crystal; space group; system; method; remark; result
trigonal Hf₂Se₃Te; #156; antimony incorporated on the tellurium sublattice (site 1 of 2), 1 out of 8; optB88-vdW; -; density of states N(E) averaged over approximately E_F ± 0.4 eV 0.198 states/eV per atom
cubic Cu₃AsSe₄; #215; phosphorus incorporated on the selenium sublattice, with 25% phosphorus; MS-B86bl; -; density of states N(E) averaged over approximately E_F ± 0.4 eV 0.458 states/eV per atom
monoclinic AlMg₂Ca₃; #10; neutral magnesium antisite on the aluminum site, 48-atom supercell; DFT-HSE06; -; density of states N(E) averaged over approximately E_F ± 0.4 eV 0.574 states/eV per atom
In7AsSb6; R3m; neutral Sb vacancy (site 4 of 6), 42-atom cell; r2SCAN+D3(BJ); -; density of states N(E) averaged over approximately E_F ± 0.4 eV 0.125 states/eV per atom
tetragonal AlPdCaSi₂; #119; gallium incorporated on the silicon sublattice, 1 out of 18; DFT-PBEsol; -; density of states N(E) averaged over approximately E_F ± 0.4 eV 0.213 states/eV per atom
monoclinic Sn₅Se₇; #12; bismuth incorporated on the tin sublattice (site 3 of 3), with 20% bismuth; DFT-r2SCAN; -; density of states N(E) averaged over approximately E_F ± 0.4 eV 0.294 states/eV per atom
Ti2Pt2Se7Te; Pm; neutral Pt-on-Ti antisite (site 2 of 2), 24-atom cell; rVV10; -; density of states N(E) averaged over approximately E_F ± 0.4 eV 0.377 states/eV per atom
tetragonal Al₂Cu₂Co₂TiHf; #115; -; optPBE-vdW; -; density of states N(E) averaged over approximately E_F ± 0.4 eV 0.719 states/eV per atom
Zr2Al2Si2C5; R-3m; O substituting for C (4-fold site), 1 in 15; DFT-r2SCAN; -; density of states N(E) averaged over approximately E_F ± 0.4 eV 0.147 states/eV per atom
monoclinic AuBaO₂; #12; -; TM; -; density of states N(E) averaged over approximately E_F ± 0.4 eV 1.106 states/eV per atom
triclinic Zr₂Hf₂N₃; #2; neutral zirconium vacancy defect, 28-atom supercell; BEEF-vdW; -; density of states N(E) averaged over approximately E_F ± 0.4 eV 0.351 states/eV per atom
HfCrAs; P-62m; -; DFT-r2SCAN; -; density of states N(E) averaged over approximately E_F ± 0.4 eV 0.753 states/eV per atom
tetragonal TiZrGe; #139; hafnium incorporated on the titanium sublattice, 1 out of 10; DFT-HSE06; -; density of states N(E) averaged over approximately E_F ± 0.4 eV 0.718 states/eV per atom
hexagonal CoPdGe; #189; -; DFT-PBEsol; not the ground state; "density of states N(E) averaged over approximately E_F ± 0.4 eV 1.083 states/eV per atom; spin polarization near the Fermi level -56.88 %; maximum atom-resolved spin moment 1.006 μ_B"
cubic InPdTi₆; #200; neutral titanium antisite on the palladium site, 32-atom supercell; DFT-r2SCAN; -; density of states N(E) averaged over approximately E_F ± 0.4 eV 1.331 states/eV per atom
tetragonal Ca₄GeP; #123; scandium incorporated on the calcium sublattice, 1 out of 16; DFT-HSE06; -; density of states N(E) averaged over approximately E_F ± 0.4 eV 0.353 states/eV per atom
trigonal NbTi₃Zr₂N₆; #156; hafnium incorporated on the zirconium sublattice (site 1 of 2), 1 out of 8; DFT-PBEsol; -; density of states N(E) averaged over approximately E_F ± 0.4 eV 0.390 states/eV per atom
tetragonal Ni₂TiSi₂; #139; -; DFT (LDA); -; density of states N(E) averaged over approximately E_F ± 0.4 eV 0.696 states/eV per atom
hexagonal Ga₂CuHf₆; #189; -; DFT-HSE06; -; density of states N(E) averaged over approximately E_F ± 0.4 eV 0.605 states/eV per atom
L12 AlPt₃; -; sodium incorporated on the aluminum sublattice, 1 out of 8; r2SCAN-L; -; density of states N(E) averaged over approximately E_F ± 0.4 eV 0.663 states/eV per atom
monoclinic GeBiTe₃; #11; -; r2SCAN+rVV10; -; density of states N(E) averaged over approximately E_F ± 0.4 eV 0.479 states/eV per atom
hexagonal GaIn₂Mg₆; #189; neutral native gallium interstitial, 27-atom supercell; DFT-HSE06; -; density of states N(E) averaged over approximately E_F ± 0.4 eV 0.277 states/eV per atom
orthorhombic In₄NAs₃; #38; phosphorus incorporated on the arsenic sublattice (site 1 of 2), 1 out of 12; DFT-PBEsol; -; density of states N(E) averaged over approximately E_F ± 0.4 eV 0.186 states/eV per atom
trigonal Ge₉Si₂C; #156; -; GFN1-xTB (tight binding); -; density of states N(E) averaged over approximately E_F ± 0.4 eV 0.152 states/eV per atom
tetragonal Sn₃Te; #123; sulfur incorporated on the tellurium sublattice, 1 out of 8; DFT-r2SCAN; -; density of states N(E) averaged over approximately E_F ± 0.4 eV 0.397 states/eV per atom
monoclinic GaIn₂Te₂Se; #5; iodine incorporated on the selenium sublattice, 1 out of 5; r2SCAN+D3(BJ)-ATM+SOC; -; density of states N(E) averaged over approximately E_F ± 0.4 eV 0.358 states/eV per atom
rhombohedral Co₇Nb₃Ti₃; #160; neutral cobalt vacancy defect (site 3 of 3), 52-atom supercell; DFT-PBEsol; -; "density of states N(E) averaged over approximately E_F ± 0.4 eV 1.232 states/eV per atom; spin polarization near the Fermi level -5.76 %; maximum atom-resolved spin moment 0.790 μ_B"
monoclinic Cu₄Ca₃Si₂; #12; -; DFT-r2SCAN; -; density of states N(E) averaged over approximately E_F ± 0.4 eV 0.417 states/eV per atom
trigonal WTa₂N₃; #157; niobium incorporated on the tantalum sublattice, 1 out of 12; TASK; doubtful: the cell's symmetry or starting geometry may have kept it from a lower structure; density of states N(E) averaged over approximately E_F ± 0.4 eV 0.447 states/eV per atom
tetragonal Ni₅GeSi; #123; neutral silicon antisite on the germanium site, 28-atom supercell; DFT-HSE06; -; density of states N(E) averaged over approximately E_F ± 0.4 eV 0.195 states/eV per atom
monoclinic SnTiSe₄; #13; -; DFT (LDA); -; density of states N(E) averaged over approximately E_F ± 0.4 eV 0.300 states/eV per atom
monoclinic PtTi₂ZrSi₄; #6; gold incorporated on the platinum sublattice, 1 out of 4; DFT-PBEsol; -; density of states N(E) averaged over approximately E_F ± 0.4 eV 0.584 states/eV per atom